Ba2PdGeSi2 in P21, #4, (100) face by the study of adsorption in the RPA (on RPBE's orbitals and structures) -> energy of CO on one atom less that at its best other site, in the RPA 0.00 eV